Computed values

At the r2SCAN with spin–orbit coupling level, VCr3GaTe8 (R3m, #160) shows a magnetic anisotropy constant of 1.87 MJ/m³, a magnetic anisotropy energy of 1.0 meV per magnetic atom, a magnetic anisotropy field of 14 T, a magnetic hardness parameter of 4.57, a bound on the energy product of 22 kJ/m³ and a spin magnetisation of 0.34 T.
According to r2SCAN meta-GGA, ZrNiZn2 (Cmcm) has an interband ε2 (3 eV) of 13 and an interband ε2 (5 eV) of 7.3.
According to r2SCAN meta-GGA, Al4Ga3Zn (Pmna, #53) has a reflectance (450 nm) of 92 %, a reflectance (550 nm) of 92 %, a reflectance (633 nm) of 92 % and a reflectance (650 nm) of 92 %.
At the r2SCAN+U level, Mn2AgLiCl6 (R3, #146) shows a net magnetic moment of 0.0 μB/atom.
At the r2SCAN+rVV10 shifted to the HSE06 gap level, CuC6O4N8H4 (P-1) shows a refractive index at 589 nm (at 62° from a) of 1.62, a refractive index at 589 nm (at 33° from b) of 1.70 and a refractive index at 589 nm (at 28° from a) of 2.10.
According to r2SCAN+rVV10, ordered Sn2Se0.5S2.5 (C2/m, #12) has a calculated band gap with spin-orbit coupling of 0.00 eV.
At the r2SCAN shifted to the HSE06 gap with spin–orbit coupling level, Y3BiO6 (R-3) shows a refractive index at long wavelengths of 2.10, an electronic permittivity of 4.39, a refractive index at 589 nm of 2.17, a birefringence at long wavelengths of 0.007, a birefringence at 589 nm of 0.017 and a Abbe number of 19.
At the r2SCAN meta-GGA level, SnRbF5 (C2/c, #15) shows a formation energy of -2.9 eV/atom.